Relaxed structures from a DFT study of Sn on Ga's site next to a vacancy of As in GaAs (F-43m)

They can include metastable forms and reference structures, such as a clean host or a free molecule. Learned potentials proposed many of the starting structures, and made any amorphous part.

A periodic cell (As107Ga107Sn, charge +2), relaxed in HSE06:
215
Lattice="0 0 -17.0037 17.0042 0 0 0 -17.0043 0" pbc="T T T"
Ga 8.509 -14.17 -17.002
Ga 14.183 -14.183 -16.986
Ga 2.819 -14.139 -16.974
Ga 5.673 -11.332 -17.001
Ga 2.843 -8.52 -16.993
Ga 8.508 -8.508 -16.998
Ga 14.17 -8.509 -17.002
Ga 5.691 -5.691 -16.983
Ga 11.332 -5.673 -17.001
Ga 8.52 -2.843 -16.993
Ga 14.139 -2.819 -16.975
Ga 3.061 -3.061 -16.745
As 1.416 -15.614 -15.617
As 7.088 -15.583 -15.582
As 12.751 -15.59 -15.59
As 9.922 -12.754 -15.587
As 15.59 -12.751 -15.59
As 4.259 -12.743 -15.579
As 1.417 -9.923 -15.583
As 7.088 -9.92 -15.584
As 12.754 -9.923 -15.587
As 4.253 -7.093 -15.582
As 9.92 -7.088 -15.584
As 15.583 -7.088 -15.582
As 1.372 -4.277 -15.552
As 7.093 -4.253 -15.582
As 12.743 -4.258 -15.579
As 4.277 -1.372 -15.552
As 9.923 -1.417 -15.583
As 15.614 -1.416 -15.617
Ga 14.188 -16.986 -14.187
Ga 5.67 -14.166 -14.165
Ga 11.337 -14.169 -14.168
Ga 16.986 -14.188 -14.187
Ga 2.834 -11.335 -14.162
Ga 8.507 -11.337 -14.168
Ga 14.169 -11.337 -14.168
Ga 0 -8.509 -14.169
Ga 5.676 -8.51 -14.16
Ga 11.337 -8.507 -14.168
Ga 8.509 -5.676 -14.16
Ga 14.166 -5.67 -14.165
Ga 11.335 -2.834 -14.162
Ga 8.509 0 -14.169
Ga 2.816 -16.976 -14.141
Ga 2.852 -5.696 -14.139
Ga 5.696 -2.852 -14.139
Ga 16.976 -2.816 -14.142
As 9.922 -15.588 -12.754
As 15.59 -15.59 -12.751
As 1.416 -12.771 -12.771
As 7.089 -12.753 -12.752
As 12.753 -12.753 -12.754
As 9.92 -9.92 -12.752
As 15.587 -9.922 -12.754
As 12.753 -7.089 -12.752
As 12.771 -1.416 -12.771
As 4.258 -15.581 -12.745
As 4.252 -9.92 -12.749
As 1.411 -7.095 -12.745
As 7.087 -7.087 -12.748
As 4.253 -4.253 -12.743
As 9.92 -4.252 -12.749
As 15.581 -4.258 -12.745
As 1.417 -1.417 -12.747
As 7.094 -1.411 -12.745
Ga 2.834 -14.164 -11.335
Ga 8.506 -14.17 -11.336
Ga 14.168 -14.168 -11.337
Ga 0.001 -11.346 -11.346
Ga 5.673 -11.336 -11.334
Ga 11.337 -11.337 -11.336
Ga 2.839 -8.507 -11.329
Ga 8.505 -8.505 -11.333
Ga 14.169 -8.506 -11.336
Ga -0.001 -5.671 -11.332
Ga 5.675 -5.675 -11.327
Ga 11.336 -5.673 -11.334
Ga 2.834 -2.834 -11.33
Ga 8.506 -2.839 -11.329
Ga 14.164 -2.834 -11.335
Ga -0.001 0.001 -11.332
Ga 5.671 0.001 -11.332
Ga 11.346 -0.001 -11.346
As 1.416 -15.583 -9.923
As 7.086 -15.586 -9.92
As 12.752 -15.587 -9.923
As 4.251 -12.751 -9.92
As 9.919 -12.752 -9.92
As 15.586 -12.753 -9.923
As 1.415 -9.923 -9.924
As 7.085 -9.918 -9.918
As 12.752 -9.919 -9.92
As 4.251 -7.085 -9.914
As 9.918 -7.085 -9.918
As 15.586 -7.086 -9.92
As 1.417 -4.253 -9.921
As 7.085 -4.251 -9.914
As 12.751 -4.251 -9.92
As 4.253 -1.417 -9.921
As 9.923 -1.415 -9.924
As 15.583 -1.416 -9.923
Ga 2.84 -16.995 -8.518
Ga 8.505 -16.999 -8.506
Ga -0.002 -14.168 -8.509
Ga 5.674 -14.164 -8.507
Ga 11.335 -14.169 -8.507
Ga 2.838 -11.331 -8.506
Ga 8.505 -11.334 -8.504
Ga 14.169 -11.336 -8.507
Ga 5.671 -8.502 -8.501
Ga 11.334 -8.505 -8.504
Ga 16.999 -8.505 -8.506
Ga 2.833 -5.667 -8.503
Ga 8.502 -5.671 -8.501
Ga 14.163 -5.674 -8.507
Ga 5.667 -2.833 -8.503
Ga 11.331 -2.838 -8.506
Ga 16.995 -2.84 -8.518
Ga 14.168 0.002 -8.509
As 4.25 -15.585 -7.09
As 9.918 -15.585 -7.089
As 15.58 -15.58 -7.091
As 12.751 -12.751 -7.091
As 1.41 -12.745 -7.095
As 7.085 -12.75 -7.087
As 4.25 -9.916 -7.085
As 9.917 -9.918 -7.086
As 15.584 -9.918 -7.089
As 1.419 -7.084 -7.085
As 7.083 -7.083 -7.083
As 12.75 -7.085 -7.087
As 4.25 -4.25 -7.083
As 9.916 -4.25 -7.085
As 15.585 -4.25 -7.09
As 1.415 -1.415 -7.113
As 7.084 -1.42 -7.085
As 12.745 -1.41 -7.095
Ga 5.681 -16.986 -5.68
Ga 11.33 -17.002 -5.674
Ga 8.507 -14.163 -5.674
Ga 14.164 -14.164 -5.672
Ga 2.849 -14.141 -5.693
Ga 5.673 -11.329 -5.673
Ga 11.335 -11.335 -5.672
Ga 17.002 -11.33 -5.674
Ga 2.833 -8.504 -5.668
Ga 8.502 -8.502 -5.67
Ga 14.163 -8.507 -5.674
Ga 5.668 -5.668 -5.667
Ga 11.329 -5.673 -5.673
Ga 16.986 -5.681 -5.68
Ga 2.821 -2.821 -5.704
Ga 8.504 -2.833 -5.667
Ga 14.141 -2.849 -5.693
Ga 0.005 -0.005 -5.712
As 1.37 -15.553 -4.276
As 7.09 -15.585 -4.25
As 12.741 -15.578 -4.261
As 4.251 -12.745 -4.252
As 9.919 -12.75 -4.252
As 15.578 -12.741 -4.261
As 1.417 -9.921 -4.255
As 7.084 -9.916 -4.251
As 12.749 -9.919 -4.252
As 4.251 -7.084 -4.251
As 9.915 -7.084 -4.251
As 15.585 -7.09 -4.25
As 7.084 -4.251 -4.251
As 12.745 -4.251 -4.252
As 9.921 -1.417 -4.254
As 15.553 -1.37 -4.276
As 1.444 -4.249 -4.248
As 4.249 -1.444 -4.247
Ga 3.024 -16.766 -3.028
Ga 16.766 -3.024 -3.028
Ga 5.691 -14.144 -2.85
Ga 14.144 -5.691 -2.85
Ga 8.52 -16.995 -2.841
Ga 14.138 -16.973 -2.822
Ga 11.335 -14.162 -2.834
Ga 16.973 -14.138 -2.822
Ga 2.833 -11.33 -2.833
Ga 8.506 -11.331 -2.838
Ga 14.162 -11.335 -2.834
Ga 5.668 -8.505 -2.832
Ga 11.331 -8.506 -2.838
Ga 16.995 -8.52 -2.841
Ga 2.821 -5.707 -2.821
Ga 8.505 -5.668 -2.832
Ga 5.707 -2.822 -2.821
Ga 11.33 -2.833 -2.833
As 4.272 -15.556 -1.371
As 9.923 -15.583 -1.417
As 15.607 -15.607 -1.421
As 12.769 -12.769 -1.416
As 1.416 -12.748 -1.418
As 7.092 -12.747 -1.41
As 4.254 -9.922 -1.417
As 9.924 -9.924 -1.413
As 15.583 -9.923 -1.417
As 1.417 -7.116 -1.415
As 7.09 -7.09 -1.42
As 12.747 -7.093 -1.41
As 4.263 -4.263 -1.445
As 9.922 -4.254 -1.417
As 15.556 -4.272 -1.371
As 7.116 -1.417 -1.416
As 12.748 -1.416 -1.418
Sn 0.346 -0.345 -0.365
Ga 0 -11.332 0
Ga 11.346 -11.346 -0.001
Ga 0.008 -5.713 -0.009
Ga 5.713 -0.008 -0.009
Ga 11.332 0 0

A periodic cell (As107Ga107Sn, charge +2), relaxed in HSE06:
215
Lattice="0 0 -17.0037 17.0042 0 0 0 -17.0043 0" pbc="T T T"
Ga 8.531 -14.196 -16.988
Ga 14.152 -8.491 -16.999
Ga 16.977 -5.637 -16.991
Ga 14.164 -2.827 -17.002
Ga 5.677 -0.016 -16.997
Ga 11.341 -0.003 -17.001
Ga 5.925 -11.561 -16.78
Ga 2.637 -8.262 -16.815
As 1.415 -15.584 -15.589
As 7.088 -15.593 -15.587
As 12.756 -15.585 -15.589
As 4.222 -12.764 -15.577
As 9.927 -12.753 -15.587
As 15.588 -12.751 -15.59
As 1.419 -9.945 -15.591
As 7.118 -9.872 -15.563
As 12.749 -9.918 -15.587
As 4.295 -7.053 -15.568
As 9.925 -7.077 -15.582
As 15.581 -7.081 -15.59
As 1.415 -4.241 -15.589
As 7.091 -4.239 -15.581
As 12.75 -4.247 -15.589
As 4.249 -1.418 -15.586
As 9.922 -1.417 -15.588
As 15.585 -1.412 -15.59
Ga -0.001 -14.168 -14.172
Ga 11.343 -14.176 -14.165
Ga 14.167 -11.334 -14.173
Ga 11.339 -8.5 -14.169
Ga 16.99 -8.482 -14.159
Ga 8.506 -5.662 -14.17
Ga 14.164 -5.66 -14.166
Ga 5.669 -2.828 -14.167
Ga 11.336 -2.833 -14.167
Ga 16.997 -2.826 -14.167
Ga 2.834 -0.001 -14.172
Ga 8.51 -0.006 -14.164
Ga 14.169 0.002 -14.169
Ga 5.687 -14.192 -14.149
Ga 8.531 -11.353 -14.144
Ga 2.845 -11.322 -14.133
Ga 5.657 -8.509 -14.127
Ga 2.816 -5.64 -14.149
As 9.922 -15.588 -12.753
As 15.588 -15.583 -12.757
As 1.416 -12.752 -12.756
As 12.756 -12.751 -12.755
As 15.585 -9.92 -12.756
As 1.416 -7.081 -12.75
As 7.088 -7.079 -12.752
As 12.75 -7.082 -12.754
As 9.918 -4.249 -12.751
As 15.584 -4.246 -12.755
As 1.416 -1.412 -12.756
As 7.086 -1.416 -12.752
As 12.753 -1.415 -12.755
As 4.247 -15.591 -12.75
As 7.088 -12.754 -12.748
As 4.251 -9.918 -12.724
As 9.925 -9.912 -12.746
As 4.256 -4.243 -12.748
Ga 17.001 -17.002 -11.338
Ga 2.834 -14.169 -11.335
Ga 8.51 -14.177 -11.331
Ga 14.169 -14.171 -11.338
Ga -0.001 -11.334 -11.336
Ga 5.677 -11.343 -11.32
Ga 11.341 -11.34 -11.334
Ga 2.825 -8.491 -11.321
Ga 8.502 -8.5 -11.331
Ga 14.165 -8.496 -11.335
Ga 5.668 -5.666 -11.331
Ga 11.334 -5.666 -11.334
Ga 16.996 -5.659 -11.334
Ga 2.829 -2.827 -11.334
Ga 8.502 -2.834 -11.333
Ga 14.166 -2.83 -11.336
Ga 5.672 -0.005 -11.332
Ga 11.338 -0.002 -11.335
As 1.416 -15.585 -9.925
As 7.086 -15.589 -9.92
As 12.753 -15.586 -9.922
As 4.249 -12.755 -9.918
As 9.921 -12.753 -9.92
As 15.586 -12.751 -9.925
As 1.412 -9.917 -9.919
As 7.087 -9.917 -9.917
As 12.747 -9.916 -9.917
As 4.249 -7.079 -9.917
As 9.917 -7.084 -9.918
As 15.582 -7.081 -9.923
As 7.083 -4.25 -9.918
As 1.414 -4.246 -9.922
As 12.75 -4.248 -9.921
As 4.253 -1.42 -9.916
As 9.918 -1.416 -9.92
As 15.585 -1.414 -9.923
Ga 5.669 -14.173 -8.508
Ga 11.336 -14.173 -8.504
Ga 16.997 -14.174 -8.511
Ga 2.833 -11.334 -8.51
Ga 8.508 -11.335 -8.505
Ga 14.164 -11.338 -8.509
Ga 5.667 -8.501 -8.508
Ga 11.324 -8.502 -8.494
Ga 16.997 -8.498 -8.51
Ga 2.833 -5.659 -8.506
Ga 8.502 -5.665 -8.503
Ga 14.164 -5.665 -8.505
Ga 5.665 -2.843 -8.494
Ga 11.334 -2.833 -8.504
Ga 16.998 -2.831 -8.505
Ga 2.829 -0.002 -8.509
Ga 8.502 -0.003 -8.503
Ga 14.166 -0.001 -8.506
As 4.256 -15.593 -7.093
As 9.918 -15.59 -7.087
As 15.584 -15.586 -7.091
As 1.415 -12.751 -7.096
As 7.091 -12.759 -7.097
As 12.751 -12.752 -7.09
As 4.248 -9.917 -7.093
As 9.899 -9.917 -7.07
As 15.576 -9.91 -7.095
As 1.405 -7.075 -7.099
As 7.08 -7.086 -7.089
As 12.747 -7.083 -7.088
As 4.25 -4.265 -7.071
As 9.916 -4.25 -7.087
As 15.58 -4.247 -7.089
As 1.414 -1.415 -7.091
As 7.083 -1.419 -7.086
As 12.75 -1.415 -7.088
Ga 2.816 -14.191 -5.696
Ga 8.506 -14.171 -5.675
Ga 14.164 -14.174 -5.677
Ga 5.696 -11.32 -5.701
Ga 11.335 -11.334 -5.676
Ga 16.977 -11.35 -5.699
Ga 2.845 -8.469 -5.702
Ga 8.484 -8.483 -5.653
Ga 14.161 -8.499 -5.672
Ga 5.684 -5.68 -5.657
Ga 11.333 -5.664 -5.672
Ga 16.999 -5.66 -5.677
Ga 2.833 -2.831 -5.678
Ga 8.502 -2.833 -5.672
Ga 14.164 -2.832 -5.672
Ga 5.668 -0.005 -5.67
Ga 11.335 -0.002 -5.671
Ga 16.996 -0.003 -5.678
As 1.416 -15.59 -4.256
As 7.088 -15.589 -4.258
As 12.75 -15.587 -4.255
As 4.295 -12.772 -4.284
As 9.925 -12.759 -4.26
As 15.581 -12.75 -4.256
As 1.391 -9.87 -4.288
As 12.747 -9.917 -4.257
As 9.919 -7.086 -4.251
As 15.58 -7.077 -4.26
As 1.405 -4.237 -4.262
As 7.08 -4.247 -4.25
As 12.747 -4.249 -4.254
As 4.249 -1.419 -4.257
As 9.917 -1.418 -4.253
As 15.582 -1.414 -4.256
As 7.054 -9.917 -4.227
As 4.246 -7.104 -4.233
Ga 2.638 -11.525 -3.074
Ga 16.99 -14.182 -2.855
Ga 8.529 -11.317 -2.865
Ga 8.483 -5.684 -2.854
Ga 2.845 -5.634 -2.868
Ga 5.657 -14.213 -2.828
Ga 11.339 -14.172 -2.837
Ga 14.152 -11.341 -2.845
Ga 11.339 -8.5 -2.837
Ga 16.958 -8.506 -2.831
Ga 14.161 -5.664 -2.838
Ga 5.667 -2.828 -2.836
Ga 11.324 -2.842 -2.835
Ga 16.997 -2.826 -2.838
Ga 2.825 -0.016 -2.845
Ga 8.502 -0.005 -2.836
Ga 14.165 -0.001 -2.841
Sn 5.303 -8.847 -2.49
As 7.118 -12.778 -1.464
As 1.391 -7.049 -1.466
As 4.251 -15.616 -1.419
As 9.925 -15.595 -1.425
As 15.585 -15.585 -1.417
As 12.749 -12.754 -1.419
As 1.419 -12.75 -1.392
As 9.923 -9.918 -1.419
As 15.557 -9.916 -1.421
As 7.053 -7.11 -1.42
As 12.747 -7.079 -1.42
As 9.899 -4.267 -1.42
As 4.248 -4.244 -1.42
As 15.576 -4.241 -1.426
As 1.412 -1.417 -1.419
As 7.087 -1.42 -1.419
As 12.747 -1.419 -1.421
Ga 2.845 -14.208 -0.015
Ga 14.167 -14.168 -0.003
Ga 11.341 -11.335 -0.002
Ga 16.967 -11.322 -0.015
Ga 8.529 -8.472 -0.02
Ga 11.335 -5.66 -0.002
Ga 5.696 -5.635 -0.017
Ga 2.833 -2.827 -0.003
Ga 8.508 -2.831 -0.002
Ga -0.001 0 -0.003

A periodic cell (As107Ga107Sn, charge +1, net moment 1 μB), relaxed in HSE06:
215
Lattice="0 0 -17.0037 17.0042 0 0 0 -17.0043 0" pbc="T T T"
Ga 16.995 -16.978 -16.998
Ga 8.511 -14.172 -16.983
Ga 14.162 -14.166 -17.001
Ga 5.679 -11.306 -16.994
Ga 17.002 -11.33 -16.998
Ga 8.509 -8.495 -17
Ga 5.673 -5.677 -16.999
Ga 2.855 -2.867 -16.971
Ga 8.504 -2.838 -16.986
As 1.487 -15.585 -15.644
As 7.068 -15.588 -15.605
As 12.751 -15.587 -15.587
As 4.285 -12.753 -15.593
As 15.593 -12.756 -15.592
As 9.924 -12.748 -15.582
As 1.42 -9.918 -15.59
As 7.095 -9.904 -15.577
As 12.755 -9.921 -15.588
As 4.251 -7.086 -15.584
As 9.927 -7.081 -15.585
As 15.584 -7.088 -15.587
As 1.408 -4.263 -15.58
As 7.089 -4.26 -15.583
As 12.757 -4.246 -15.588
As 4.25 -1.426 -15.577
As 9.924 -1.417 -15.587
As 15.595 -1.41 -15.587
Ga 14.172 -17.001 -14.171
Ga 0.034 -14.164 -14.2
Ga 5.69 -14.172 -14.161
Ga 11.335 -14.172 -14.167
Ga 2.828 -11.338 -14.175
Ga 8.507 -11.333 -14.166
Ga 14.172 -11.338 -14.169
Ga -0.001 -8.502 -14.169
Ga 5.672 -8.495 -14.163
Ga 11.34 -8.503 -14.169
Ga 2.836 -5.672 -14.164
Ga 8.509 -5.671 -14.164
Ga 14.17 -5.668 -14.17
Ga 0 -2.833 -14.167
Ga 5.687 -2.838 -14.167
Ga 11.341 -2.833 -14.166
Ga 2.836 -0.014 -14.167
Ga 8.488 -0.016 -14.185
As 4.253 -15.588 -12.76
As 9.905 -15.59 -12.767
As 15.607 -15.583 -12.775
As 1.425 -12.757 -12.757
As 12.754 -12.755 -12.754
As 4.255 -9.923 -12.759
As 9.922 -9.917 -12.75
As 15.587 -9.92 -12.755
As 1.417 -7.087 -12.752
As 12.754 -7.084 -12.753
As 4.252 -4.248 -12.756
As 9.922 -4.248 -12.751
As 15.586 -4.249 -12.754
As 1.412 -1.414 -12.751
As 12.755 -1.412 -12.753
As 7.091 -12.748 -12.748
As 7.087 -7.081 -12.746
As 7.085 -1.417 -12.748
Ga 5.667 -17.001 -11.337
Ga 11.329 -17.001 -11.343
Ga 17.001 -17.001 -11.338
Ga 2.841 -14.174 -11.339
Ga 8.505 -14.172 -11.337
Ga 14.178 -14.17 -11.345
Ga -0.001 -11.338 -11.34
Ga 5.669 -11.335 -11.335
Ga 11.338 -11.337 -11.335
Ga 2.834 -8.506 -11.338
Ga 8.503 -8.503 -11.332
Ga 14.17 -8.502 -11.337
Ga -0.001 -5.668 -11.338
Ga 5.668 -5.663 -11.333
Ga 11.337 -5.669 -11.335
Ga 2.836 -2.833 -11.34
Ga 8.506 -2.833 -11.332
Ga 14.169 -2.833 -11.337
As 1.416 -15.585 -9.923
As 7.086 -15.587 -9.921
As 12.749 -15.584 -9.924
As 4.25 -12.752 -9.922
As 9.918 -12.755 -9.919
As 15.587 -12.754 -9.922
As 1.416 -9.922 -9.922
As 7.085 -9.921 -9.917
As 12.753 -9.918 -9.92
As 4.252 -7.086 -9.92
As 9.919 -7.084 -9.918
As 15.586 -7.084 -9.921
As 1.417 -4.248 -9.924
As 7.085 -4.246 -9.915
As 12.753 -4.249 -9.92
As 4.252 -1.416 -9.922
As 9.919 -1.412 -9.917
As 15.585 -1.413 -9.922
Ga 8.501 -17.001 -8.5
Ga 0 -14.169 -8.508
Ga 5.672 -14.166 -8.51
Ga 11.327 -14.17 -8.494
Ga 2.835 -11.335 -8.506
Ga 8.503 -11.339 -8.501
Ga 14.168 -11.337 -8.505
Ga 5.667 -8.504 -8.503
Ga 11.336 -8.502 -8.503
Ga 17.002 -8.503 -8.507
Ga 2.83 -5.667 -8.508
Ga 8.502 -5.668 -8.503
Ga 14.168 -5.669 -8.505
Ga 5.67 -2.826 -8.501
Ga 11.336 -2.833 -8.504
Ga 17 -2.836 -8.508
Ga 2.832 -0.001 -8.512
Ga 14.165 0 -8.508
As 4.25 -15.586 -7.097
As 9.897 -15.583 -7.065
As 15.582 -15.581 -7.09
As 7.08 -12.756 -7.08
As 12.75 -12.754 -7.085
As 1.411 -12.749 -7.089
As 4.247 -9.92 -7.085
As 9.918 -9.92 -7.085
As 15.583 -9.918 -7.089
As 1.415 -7.082 -7.091
As 7.085 -7.088 -7.088
As 12.751 -7.084 -7.086
As 4.257 -4.252 -7.088
As 9.918 -4.249 -7.087
As 15.584 -4.249 -7.088
As 1.418 -1.416 -7.089
As 7.085 -1.41 -7.078
As 12.751 -1.413 -7.087
Ga 5.675 -16.977 -5.677
Ga 11.334 -17.001 -5.671
Ga 2.848 -14.159 -5.694
Ga 14.165 -14.17 -5.668
Ga 5.675 -11.33 -5.67
Ga 11.332 -11.338 -5.669
Ga 17.001 -11.33 -5.671
Ga 2.833 -8.495 -5.675
Ga 8.504 -8.502 -5.669
Ga 14.166 -8.503 -5.67
Ga 5.67 -5.676 -5.671
Ga 11.335 -5.668 -5.67
Ga 16.997 -5.671 -5.675
Ga 2.82 -2.851 -5.681
Ga 8.506 -2.833 -5.668
Ga 14.164 -2.836 -5.673
Ga 16.987 -0.012 -5.686
Ga 8.472 -14.165 -5.634
As 1.405 -15.551 -4.264
As 12.749 -15.585 -4.252
As 15.584 -12.749 -4.257
As 1.406 -9.902 -4.262
As 12.75 -9.922 -4.252
As 4.251 -7.086 -4.253
As 9.921 -7.087 -4.252
As 15.581 -7.082 -4.254
As 1.418 -4.259 -4.251
As 7.092 -4.262 -4.26
As 12.748 -4.247 -4.251
As 4.298 -1.439 -4.259
As 9.921 -1.414 -4.256
As 15.584 -1.416 -4.25
As 7.027 -15.584 -4.181
As 9.915 -12.757 -4.244
As 4.225 -12.742 -4.248
As 7.082 -9.918 -4.248
Ga 2.647 -0.198 -3.022
Ga 11.333 -14.174 -2.827
Ga 16.979 -14.159 -2.821
Ga 5.601 -14.123 -2.772
Ga 2.823 -11.303 -2.847
Ga 8.497 -11.339 -2.84
Ga 14.167 -11.336 -2.834
Ga 5.669 -8.498 -2.833
Ga 11.335 -8.506 -2.834
Ga 16.998 -8.495 -2.836
Ga 2.836 -5.676 -2.832
Ga 8.508 -5.672 -2.832
Ga 14.164 -5.667 -2.838
Ga 5.702 -2.866 -2.814
Ga 16.992 -2.851 -2.848
Ga 11.332 -2.833 -2.832
Ga 8.505 -0.014 -2.832
Ga 14.16 -0.001 -2.837
As 9.912 -15.588 -1.415
As 15.575 -15.586 -1.419
As 7.079 -12.754 -1.385
As 12.751 -12.752 -1.418
As 1.42 -12.742 -1.444
As 4.251 -9.913 -1.418
As 9.913 -9.923 -1.413
As 15.588 -9.92 -1.422
As 1.415 -7.086 -1.418
As 7.088 -7.086 -1.417
As 12.752 -7.086 -1.416
As 4.254 -4.262 -1.414
As 15.584 -4.252 -1.412
As 9.916 -4.248 -1.416
As 1.41 -1.439 -1.371
As 7.094 -1.425 -1.419
As 12.75 -1.416 -1.417
Sn 5.335 -16.707 -0.333
Ga 2.891 -14.119 -0.062
Ga 11.335 -17.001 -0.001
Ga 11.338 -11.335 0.001
Ga 2.836 -8.498 0
Ga 14.169 -8.504 -0.001
Ga 11.339 -5.663 -0.001
Ga 17.002 -5.676 0.001
Ga 14.171 -2.826 0.001
